Calculated properties

* interstitial H near the interface of orthorhombic Hf0.5Zr0.5O2(100) on amorphous SiO2, 2.7 Å into the amorphous SiO2 from interface 2, bonded to 1 O at charge +1, bonded to 1 Si + 1 Zr at charge -1: TASK (remark: one site in one model; its depth differs with its charge; the same calculation in HSE06 missed its lab check) E_t − E_V (+1/-1, o-Hf0.5Zr0.5O2) 4.09 eV